First-principles data

With HSE06 on r2SCAN geometries, we obtain for Cr substituting for Al at a mixed (a+c) threading dislocation in aluminium nitride [P63mc, no. 186] (Burgers vector b = 1/3⟨11-23⟩, ξ ∥ [0001], glide plane (1-100), most stable core structure found, defect spacing of 10.0 Å along the dislocation line) (remark: the same calculation in r2SCAN missed its lab check in Si; may not be converged with the cell's size) a defect–dislocation binding energy at E_F = E_V + 1.35 eV, positive for attraction of 0.97 eV and a defect–dislocation binding energy at E_F = E_V + 4.15 eV, positive for attraction of 1.99 eV.
With PBEsol ΔSCF on r2SCAN+rVV10 geometries, we obtain for a C atom (bonded to H and 2 N; C-N 1.32 to 1.33 Å) of intact adsorbed 1,2,4-triazole on am-SiO2 with a surface F concentration of 4.1 at./nm² (adsorption density 0.69 nm⁻²) (remark: not checked against measurements; one small patch, and a learned potential made the glass; the surface is metastable, as it has a lower form) a core-level C 1s binding-energy shift (relative to C bonded to H and 2 N in gaseous triazole, 1.32 and 1.34 Å from its heavy neighbours) of 0.83 eV.
Calculations on Ni on Hf's site in HfO2 [P42/nmc] (with the pure elements as reservoirs) with HSE06 (remark: an unsure finite-size correction; a hybrid suits this metal reservoir poorly; not checked against measurements) yield a defect formation energy of the +6 charge state for E_F at the valence band edge of 0.61 eV.
Calculations on a single Co adatom on Ta(110) with Ge in a quarter of its top layer with r2SCAN+rVV10 (remark: not checked against measurements; the adatom is metastable, as it's lower once it enters or rearranges the surface; it may sink or react before it hops; the clean slab's structure differs between functionals; the added element's arrangement is assumed) yield an adatom–surface atom exchange barrier, E_ex of 0.489 eV.
Calculations on an O atom (bonded to 3 In and 1 Ga; 3.62 Å from the defect) at interstitial H (charge +1; as a hydroxyl; nearest metals In at 2.7 Å, In at 2.7 Å, In at 2.8 Å, Ga at 3.0 Å and Ga at 3.4 Å) in amorphous InGaO_x (In/Ga = 1/1) with r2SCAN (remark: such values missed their lab check; a learned potential made the glass) yield a ¹⁷O NMR quadrupolar coupling parameter C_Q of -2.61 MHz and an electric-field-gradient (EFG) asymmetry η of 0.74.
With r2SCAN+rVV10, we obtain for the 6-cation-layer CeO2(100) slab (fluorite, Fm-3m) in vacuum (top and bottom surfaces each with 1 × (3 O exchanged for 2 N) per 29 Å² cell) (remark: not checked against measurements; the k-mesh can miss a band edge) an IP (average of both sides) of 4.90 eV, an electron affinity referenced to the mean vacuum level of the two surfaces of 3.35 eV and a calculated bandgap (counting any surface states) of 1.54 eV.
Calculations on a pair of substitutional copper (replacing cobalt) and interstitial carbon atoms in cobalt metal [Fm-3m, no. 225] (separated by 1.93 Å, 4 host atoms adjacent to both, 5 Co around C, 108-site supercell) with PBEsol on rescaled r2SCAN geometries (remark: not checked against measurements) yield a pair binding energy (positive when binding is favorable) of -0.310 eV.
Calculations on an excess In atom in non-crystalline WO3 (q = +3 e, averaged over the simulation cells) with r2SCAN+rVV10 on r2SCAN geometries (remark: not checked against measurements; a learned potential made the glass; may be too low, as a lower state was found) yield an E_m (10 Å, from lowest-energy site) of 2.68 eV.
With HSE06, we obtain for Cd on the Ga site in wurtzite gallium(III) nitride [P63mc, no. 186] (charge 0, spin 1/2, about Cs symmetry, nucleus: Ga with 4 N at 1.94 to 1.95 Å, 1.95 Å from the atom with the most spin) (remark: the isotropic part lacks core polarization) an isotropic hyperfine parameter a(⁶⁹Ga) of -86.1 MHz and a ⁶⁹Ga anisotropic hyperfine parameter b (A∥ = a + 2b) of 1.73 MHz.
With rev-vdW-DF2, we obtain for atomic C on the Si/Ti-terminated Ti5Si3(0001) surface (2.1 C atoms/nm², most stable site) a height of C relative to the top atomic plane of the clean surface of -0.18 Å, a shortest d(C–Si) of 1.92 Å, a shortest d(C–Ti) of 1.95 Å and a Bader charge of the carbon atom of -1.91 e.
Calculations on Ga on Zr's site in monoclinic ZrO2 [P21/c] with HSE06 yield a r_min(Ga–O), charge state q = -3 of 2.08 Å and a Ga dopant offset from the lattice site at q = -3 of 0.17 Å.
Calculations on polar orthorhombic Hf0.5Zr0.5O2 (space group Pca2₁) (epitaxially strained to the (011) plane of the polar phase at +3% biaxial strain, in its own lowest-energy orientation, single Hf16Zr16O64 SQS) with HSE06 on r2SCAN+rVV10 geometries (remark: not checked against measurements) yield an energy referenced to the polar Pca21 film of 0.0 meV per formula unit.
Calculations on Li on Zn's site next to Mg on Zn's site in InGaZnO4 [P2/m] (Ga and Zn ordered in rows, charge +1, spin 1, about Cs symmetry, nucleus: Ga with 5 O at 1.87 to 2.12 Å, 1.92 Å from the atom with the most spin, mean of 2 alike) with r2SCAN on HSE06 geometries yield a nuclear quadrupole coupling constant (NQCC) of gallium-69 of 10.1 MHz and an integrated spin magnetization in the atom's Voronoi volume of -0.011 electrons.
Calculations on Si on the Hf site neighboring a vacancy on the O sublattice in ordered Hf0.5Zr0.5O2 [Pc, no. 7] (polar orthorhombic phase, Hf and Zr in alternate (001) planes, charge +1, spin 1/2, on the O site with 2 Hf and 2 Zr at a mean 2.19 Å, about C1 symmetry, nucleus: Zr with 6 O at 2.04 to 2.26 Å, 3.49 Å from the atom with the most spin) with PBEsol on HSE06 geometries (remark: not checked against measurements; this charge is never the stable one) yield a ⁹¹Zr quadrupole coupling constant C_Q of -52.1 MHz.
Calculations on the breaking of the Al-O bond in a cluster model of Al2O3, AlCl2(H2O)-OAl(OH)2(H2O), by HF with H3O⁺ participation in the aqueous phase (1 M pre-complexed etchant, +3 explicit H2O, new metal-ligand bond forms first) with r2SCAN-D4/SMD//B3LYP-D4 (remark: this method missed its lab check; the change with temperature is unreliable; the metal has fewer neighbors than in many solids, so may react far more easily than its film; the metal may hold too few waters; ωB97M-V's barriers on metals are below measured ones; forms with a further bridge, which can be much lower, were left out) yield a log10 of the per-bond transition state theory rate in s⁻¹ at 80 °C with 1 M preformed etchant complex of 6.6.
With PBEsol, we obtain for a periodically ordered alloy containing 1 Zn_Ru per 16 Ru lattice sites in ruthenium metal [P63/mmc, no. 194] (cell formula Ru15Zn, SG P-6m2, charge 0) an average lattice constant a (per host unit cell) of 2.692 Å and an average lattice parameter c referred to the host unit cell of 4.254 Å.
Calculations on the clean m-WO3(001) surface with an adsorbed Ir_6 cluster (no reaction with the surface) with PBEsol (remark: the same calculation in r2SCAN+rVV10 missed its lab check) yield a relative energy of the upright or heaped isomer with respect to the flat-lying isomer of -2.38 eV.
With r2SCAN, we obtain for He trapped at a vacancy of C in TaC [Fm-3m] (He next to 3 Ta and 3 C, including the vacancy's formation, He taken from He gas, removed C referred to the pure element) (remark: not checked against measurements) an E_sol (no ZPE) of 4.44 eV and a ZPE-corrected solution energy of 4.52 eV.
With PBEsol on HSE06 geometries, we obtain for Ga on Ti's site next to a vacancy of O in rutile TiO2 [P42/mnm] (charge 0, spin 1/2, about C1 symmetry, nucleus: O with 3 Ti at 1.84 to 2.02 Å, 2.02 Å from the atom with the most spin) (remark: the defect's images may have set the spin's place) a Fermi contact hyperfine coupling a_iso of ¹⁷O of 4.27 MHz, an anisotropic ¹⁷O hyperfine coupling constant b (A∥ = a + 2b) of -1.98 MHz, a ¹⁷O quadrupole coupling constant of -1.19 MHz and an integrated spin magnetization in the atom's Voronoi volume of 0.013 electrons.
With PBEsol on HSE06 geometries, we obtain for Sn on La's site in hexagonal La2O3 [P-3m1] (charge -2, spin 1/2, about C1 symmetry, nucleus: O with 4 La at 2.34 to 2.58 Å, 3.46 Å from the atom with the most spin) (remark: this charge is never the stable one) a Fermi contact hyperfine coupling a_iso of ¹⁷O of -7.73 MHz, an anisotropic ¹⁷O hyperfine coupling constant b (A∥ = a + 2b) of -3.74 MHz, a ¹⁷O quadrupole coupling constant of -1.21 MHz and an integrated spin magnetization in the atom's Voronoi volume of 0.053 electrons.
With r2SCAN+rVV10, we obtain for the ligand transfer F* + Zn(C2H5)2 → C2H5* + ZnF(C2H5), which hands C2H5 to a top Al atom (originally bonded to 5 F) on five-coordinate site of α-AlF3(01-12) (1.92 nm² surface cell) a ZPE correction to E_a (from the adsorbed state) of -0.02 eV, a ZPE correction to the transition-state energy (vs. separated reactants) of 0.00 eV and a zero-point energy change upon adsorption prior to reaction of 0.02 eV.
With r2SCAN on HSE06 geometries, we obtain for N on the B site neighboring a vacancy on the B sublattice in h-boron nitride [P63/mmc, no. 194] (at the measured lattice, charge 0, spin 1/2, about Cs symmetry, nucleus: B with 3 N at 1.38 to 1.55 Å, 3.7 Å from the atom with the most spin) (remark: in a test radical the isotropic part was over 25% off the all-electron value) an a_iso(¹¹B) of 2.49 MHz and a b(¹¹B) (A∥ = a + 2b) of 5.58 MHz.
Calculations on the reaction SiHCl3* → SiHCl2* + Cl* on Si-terminated CoSi2(111) precovered with 3.4 (EtCp) per nm² (1.49 nm² cell) with harmonic transition-state theory on optB88-vdW//rev-vdW-DF2 (remark: the same calculation in rev-vdW-DF2 missed its lab check on clean surfaces' barriers; the layer rearranges into a lower form than its reference; the layer has a lower arrangement that the search missed; the barrier may be too high, as the path starts above the reactants' lowest state; the barrier may be too low, as DFT didn't follow the whole path) yield a base-10 logarithm of the per-site reverse rate constant in s⁻¹ at 300 °C and unit coverages of -1.2.
With harmonic transition-state theory on optB88-vdW//rev-vdW-DF2, we obtain for Rh(acac)(CO)2(ads) → Rh(CO)2(ads) + acac(ads) on Rh(111) at a precoverage of 11.4 Al nm⁻² (1.57 nm² cell, acac: acetylacetonate) (remark: the same calculation in rev-vdW-DF2 missed its lab check on clean surfaces' barriers; the layer has a lower arrangement that the search missed; the barrier may be far too high, as the path may not begin at the reactant's lowest pose; the surface itself rearranges; the layer rearranges into a higher form than its reference, and a lower one may exist; the search may have missed a lower arrangement of the layer; may be too fast, as any rise to the separated fragments isn't counted) a log10 of the probability of reaction per surface impingement from the gas at 300 °C of 0.0.
With optB88-vdW//rev-vdW-DF2, we obtain for CH3CHCH3 adsorbed on Al/Cu-terminated θ-CuAl2(101) (remark: the same calculation in rev-vdW-DF2 missed its lab check) a formation energy referenced to gas-phase CH4 and H2 of 1.46 eV.
With HSE06 (partly with r2SCAN force constants) + T-matrix and Boltzmann transport, we obtain for interstitial C in alpha-Al2O3 [R-3c] (charge -2, no free-carrier scattering, 1e20 defects/cm³) (remark: the same calculation in r2SCAN missed its lab check on dopants that give free carriers; the defect's scattering is probably a little low) a mode-averaged phonon-defect scattering rate at 2 THz with only the interatomic force constants (IFCs) perturbed of 2.8 ns⁻¹, a mode-averaged phonon-defect scattering rate at 3 THz with only the interatomic force constants (IFCs) perturbed of 24 ns⁻¹, a mode-averaged phonon-defect scattering rate at 4 THz with only the interatomic force constants (IFCs) perturbed of 190 ns⁻¹, a mode-averaged phonon-defect scattering rate at 6 THz with only the interatomic force constants (IFCs) perturbed of 210 ns⁻¹, a mode-averaged phonon-defect scattering rate at 8 THz with only the interatomic force constants (IFCs) perturbed of 190 ns⁻¹ and a mode-averaged phonon-defect scattering rate at 12 THz with only the interatomic force constants (IFCs) perturbed of 220 ns⁻¹.
With binary-encounter-Bethe (BEB) theory on G0W0 levels//ωB97X-D3(BJ), we obtain for gaseous PtH (name: platinum monohydride) (remark: not checked against measurements) a maximum total EI cross section of 8.52 Å² and an electron energy at the ionization cross section maximum of 67 eV.
With r2SCAN, we obtain for a Zn atom (bonded to 5 O at 1.99 to 2.20 Å) in amorphous GaZnO_x (Ga/Zn = 2/1) (defect-free, melt-quenched sample 5) (remark: such values missed their lab check; a learned potential made the glass) a ⁶⁷Zn NMR quadrupolar coupling parameter C_Q of -11.3 MHz and an electric-field-gradient (EFG) asymmetry η of 0.59.
With B3LYP-D4/C-PCM, we obtain for the third transition state in the aqueous cleavage of the Si-Si bond of Si(OH)3-SiH(SiH3)2 (a cluster model of silicon) by HF (3 further explicit waters, etchant at 1 mol/L, associative path; at this point: H transfer) a Si–Si distance to the leaving group of 4.279 Å and an imaginary frequency magnitude of 830 cm^-1.
With harmonic transition-state theory on r2SCAN+rVV10//rev-vdW-DF2, we obtain for the reaction Ir(C2H4)2(Cp)* → Ir(C2H4)(Cp)* + C2H4* on Ir(211) precovered with 1.6 (Cp) per nm² (surface cell area 1.82 nm²) (remark: the same calculation in rev-vdW-DF2 missed its lab check on clean surfaces' barriers; an adsorbate's ring lies on the surface, and has nearly left its metal; may be too fast, as any rise to the separated fragments isn't counted) a lg(k_fwd/s⁻¹) at 200 °C of 9.4, a lg(k_fwd/s⁻¹) at 300 °C of 10.1 and a lg(k_fwd/s⁻¹) at 400 °C of 10.6.
Calculations on the Al + Ru system (two neutral atoms in free space) (lowest state found, impact parameter b = 0, vs. E_cm) with scalar-relativistic CCSD(T) (remark: not checked against measurements) yield a r_min at 10 eV of 1.454 Å, a r_min at 30 eV of 1.244 Å, a r_min at 100 eV of 0.989 Å, a r_min at 1000 eV of 0.515 Å and a r_min at 3000 eV of 0.3451 Å.
With LDA on r2SCAN+rVV10 geometries, we obtain for an antipolar Pbca HfO2 (001) slab in vacuum (6 cation layers) (Miller indices referred to the 10.0 × 5.2 × 5.0 Å cell, unpassivated, 1 Si_Hf per 52 Å² surface cell, dopants in the outermost cation layer) (remark: not checked against measurements) a ΔE_sol (reactant α-cristobalite, product m-HfO2) of -0.626 eV per Si and a ΔE_vac(doped) − ΔE_vac(undoped) with ΔE_vac taken as dopant-side face minus far face of -1.23 eV.